1. beta-gallia, Li-Zr pair (Li_Ga–Zr_Ga), ground-state configuration in each charge state: HSE06 (remark: the supercell may bias an open shell's anisotropy; not checked against measurements) ΔE^f (q = 0, hydrostatic, ΔV/V0 = -1.5%) 143 meV, ΔE^f (q = 0, hydrostatic, ΔV/V0 = +1.5%) -152 meV, formation energy at -2% (001) biaxial strain relative to the unstrained crystal, q = 0 343 meV, formation energy at +2% (001) biaxial strain relative to the unstrained crystal, q = 0 -420 meV, formation energy change ΔE_form of the defect in charge state 0 (uniaxial stress ∥ [100], -1% strain) 63 meV, formation energy change ΔE_form of the defect in charge state 0 (uniaxial stress ∥ [100], +1% strain) -66 meV
2. amorphous In-Zn oxide (In:Zn = 1:1), O atom (bonded to 3 In and 1 Zn; 3.02 Å from the defect) at interstitial H (charge -1; as a hydroxyl; nearest metals Zn at 2.5 Å, Zn at 2.5 Å, In at 2.6 Å, In at 2.9 Å and In at 3.1 Å): LAK on r2SCAN geometries (remark: such values missed their lab check; a learned potential made the glass; it may ionize in a larger cell; metals trap two of the electrons, and in HSE06 such forms are almost never as stable as charge +1; includes a lasting rearrangement of the glass) C_Q(¹⁷O) -1.87 MHz
3. Si(100)-(2×1) with every dimer capped by one OH and one H, the OH groups aligned on one side of the row, F atom (in a molecule with no bond to the surface; bonded to H; accepting an H bond from O, donating an H bond to O) of intact adsorbed HF, θ = 0.85 nm⁻²: HSE06 ΔSCF on r2SCAN+rVV10 geometries (remark: not checked against measurements; the surface is metastable, as it has a lower form) F 1s binding energy shift relative to F bonded to H in gas-phase HF -3.44 eV
4. platinum dialuminide (PtAl2) (space group Fm-3m, cubic), vacancy-assisted Mg migration, on the Al sublattice, in a pair with one Al vacancy: r2SCAN (remark: not checked against measurements; activation energies built on it missed their lab check) barrier to long-range 3D migration 0.99 eV, E_saddle,max (solute hops) − E_min (solute–vacancy pair) 0.46 eV
5. third transition state in the aqueous cleavage of the Si-N bond of Si(CH3)(OH)2-NHSiH3 (a cluster model of SiCN) by F⁻ with NH4⁺, 3 further explicit waters, etchant at 1 mol/L, its parts already together, associative path; at this point: Si-N breaks: B3LYP-D4/C-PCM r(Si–N_leaving) 2.477 Å, magnitude of the imaginary vibrational frequency 129 cm⁻¹
6. OH-terminated amorphous SiO2 (4.1 OH nm⁻²), C atom (in C3H9OSi; bonded to 3 H and Si) of the adsorbed product of the step O-H* + SiHMe(OEt)2 → O-SiHMe(OEt)* + EtOH, θ = 0.69 nm⁻²: r2SCAN+rVV10 (remark: one small patch, and a learned potential made the glass; the surface is metastable, as it has a lower form; the product may have lower forms) interatomic distance between bonded C and H atoms 1.09 Å, interatomic distance between bonded C and Si atoms 1.84 Å, height above the topmost non-hydrogen atom of the adsorbate-free surface 1.7 Å
7. tantalum mononitride (TaN) (space group P-62m, hexagonal), Li hopping between interstitial positions: optB86b-vdW on r2SCAN geometries (remark: not checked against measurements; may not be converged with the cell's size) formation energy of the highest transition state for Li migration, referenced to bulk Li 5.65 eV
8. amorphous In-Ga oxide (In:Ga = 2:1), In atom (bonded to 6 O; 2.55 Å from the defect) at interstitial H (charge -1; as a hydroxyl; nearest metals In at 2.5 Å, In at 2.7 Å, In at 2.7 Å, In at 2.7 Å and In at 2.8 Å): r2SCAN (remark: not checked against measurements; a learned potential made the glass; metals trap two of the electrons, and in HSE06 such forms are almost never as stable as charge +1; includes a lasting rearrangement of the glass; without the cell's charged background, about 0.2 eV higher per unit of positive charge; with the core hole its sign may differ) initial-state In 1s core-level shift (CLS) from the mean In binding energy in the defect-free film 0.36 eV, In 1s binding energy shift in the initial-state approximation, relative to the same atom without the defect 0.15 eV
9. Ga-on-Si substitutional defect near the amorphous SiO2/amorphous InGaZnO4 heterointerface, 0.1 Å deep in the a-SiO2 layer measured from interface 1, bonded to 4 O: HISS (remark: one site in one model; the same calculation in HSE06 missed its lab check) thermodynamic transition level ε(0/-1) relative to the valence band maximum of amorphous InGaZnO4 1.48 eV
10. Si dangling bond (backed by three O) with Sb in place of the Si near the interface of SiO2 on Si0.75Ge0.25(110) strained to Si, d_int = 4.3 Å (in a-SiO2, from interface #2): HSE06 (remark: one site in one model) spin-only total magnetic moment of the supercell, charge state 0 0.00 μB, nearest-neighbour distance of the Sb atom (Sb–O), q = 0 1.906 Å, IAO charge on the antimony atom (q = 0) 1.58 e
11. Ta-doped 2H-MoS2 (P63/mmc) with 3.12% of Mo sites substituted (5.8×10²⁰ cm⁻³), layered bulk, periodic dopants (q = 0), undoped r2SCAN+rVV10 cell, w/o SOC: r2SCAN on r2SCAN+rVV10 geometries (remark: not checked against measurements) number of mobile holes per impurity atom 1
12. C2H4_ad → 2 CH2_ad on Ir(100): rev-vdW-DF2 C–C separation in the transition state of the bond undergoing scission 1.98 Å, ν_imag of the transition state (magnitude, slab frozen) 527 cm⁻¹, transition-state net Bader charge of the adsorbate -0.27 e, change in forward activation energy on including zero-point energy -0.11 eV
13. amorphous Ta3N5, one He atom, at one cell's lowest site, centred 2.6 Å from the nearest atom of the undisturbed glass, closest contact He to N 2.61 Å: rev-vdW-DF2 on r2SCAN+rVV10 geometries (remark: not checked against measurements; a learned potential made the glass) insertion energy (from the gas phase, negative when bound) 0.15 eV
14. amorphous gallium zinc oxide with an atomic Ga:Zn ratio of 1:1, Ga atom (bonded to 4 O; 2.95 Å from the defect) at interstitial H (charge -1; as a hydroxyl; nearest metals Zn at 2.5 Å, Ga at 2.5 Å, Zn at 2.5 Å, Ga at 2.6 Å and Ga at 3.0 Å): r2SCAN (remark: such values missed their lab check; a learned potential made the glass; metals trap two of the electrons; includes a lasting rearrangement of the glass) NQCC C_Q for Ga-71 -16.6 MHz, EFG asymmetry parameter η 0.45
15. clean Al(111), band of the C-O stretch of CO bonded to Mo (the lower in wavenumber of 2 such; 4 modes per cell) at the reacting site after the step Mo(CO)6 → Mo(CO)5* + CO*, computational cell 1.1 nm² in area: r2SCAN+rVV10 (remark: not checked against measurements; the product may have lower forms) per-cell infrared absorption intensity for light polarized normal to the surface 63 km/mol
16. aqueous [WOCl2(OH)(H2O)2]/[WCl2(OH)3(H2O)]⁻ redox couple: PBE0-D3(BJ)/SMD//B3LYP-D4 with 12 explicit outer waters (remark: the method's mean absolute error on like measurements is 0.19 V) E⁰ vs. standard hydrogen electrode -0.80 V
17. reaction Sc(Me-amd)Cp2(g) + 5/2 [AlI3]2(g) + 6 H2(g) → Al3Sc(s) + 2 AlCp(g) + CH3NCCH2(g) + HCN(g) + 15 HI(g), Me-amd: N,N'-dimethylacetamidinate: rev-vdW-DF2 (remark: this method missed its lab check, putting depositions too far uphill) reaction energy (electronic) 23.50 eV, reaction free energy at 200 °C with each gas at 1 bar 15.64 eV, reaction free energy at 300 °C with each gas at 1 bar 14.23 eV, reaction free energy at 400 °C with each gas at 1 bar 12.83 eV
18. cubic diamond (carbon), Pt at a substitutional site, total spin moment of 2 μB in the 0 charge state and 3 μB in the -1 charge state, with a metastable structure in the 0 charge state: HSE06 (remark: such energies were too low in their lab check) Eem^vert (e⁻ capture, initial q = 0) 1.41 eV, vertical optical ionization energy, electron to the conduction band, initial charge state -1 1.81 eV, Eem^vert (h⁺ capture, initial q = -1) 3.49 eV, E_opt (vertical), hole photoionization to the valence band from charge 0 3.89 eV
19. diamond-cubic Ge (space group Fd-3m), B on Ge's site next to interstitial O, at the measured lattice, charge -1, C1 but nearly Cs symmetry, atom: the defect's O, with 1 B and 1 Ge as neighbours: r2SCAN largest eigenvalue of the on-site force-constant matrix (all other atoms held fixed) 47.6 eV/Å², middle eigenvalue of the on-site force-constant matrix with all other atoms held fixed 5.16 eV/Å², minimum principal value of the onsite force-constant tensor Φii (all other atoms clamped) 1.20 eV/Å²
20. reaction HI* → H* + I* on Mo(110) precovered with 1.7 PhEt per nm², 1.75 nm² cell, PhEt: ethylbenzene: harmonic transition-state theory on r2SCAN+rVV10//rev-vdW-DF2 (remark: the same calculation in rev-vdW-DF2 missed its lab check on clean surfaces' barriers; the search may have missed a lower arrangement of the layer; any barrier to entering the layer is left out; the saddle is mainly another motion than the bond's breaking) log10 of the probability of reaction per impinging gas molecule at 300 °C, provided the layer does not block it 0.0
21. interstitially incorporated Hf in amorphous Ta50N32O18, starting positions at the largest voids, after relaxation, mean over sites: RPBE on r2SCAN geometries (remark: the same calculation in r2SCAN missed its lab check; a learned potential made the glass; some hops don't start from their lowest state; single hops understate the barrier to diffusion) smallest single-jump activation barrier 1.10 eV, solution energy at the saddle point of the lowest-barrier hop, relative to bulk Hf 0.42 eV
22. periodic bulk crystal of MnCl2 (space group R-3m), etch reaction MnCl2(s) + 2 PF3(g) → MnCl2(PF3)2(g): rev-vdW-DF2//r2SCAN+rVV10 (remark: only r2SCAN+rVV10 has a lab check's verdict) overall ΔE per removed atom 1.37 eV
23. amorphous mixed oxide of indium, gallium and zinc in the atomic proportions 3:1:1, O atom (bonded to 3 In and 1 Zn; 2.97 Å from the defect) at an O vacancy (charge 0; the missing O was bonded to 2 In and 1 Ga; nearest metals In at 1.4 Å, Ga at 1.8 Å, In at 2.9 Å, In at 3.3 Å and Zn at 3.5 Å): HSE06 on r2SCAN geometries (remark: such values missed their lab check; a learned potential made the glass; includes a lasting rearrangement of the glass) C_Q(¹⁷O) -3.78 MHz
24. F-substituted monolayer MoS2 with 1.4 S atoms per nm² replaced, periodic surface cell, 1.40 nm² in area: HSE06//r2SCAN+rVV10 surface-modification-induced change in vacuum level relative to the electrostatic potential at the slab center 0.04 eV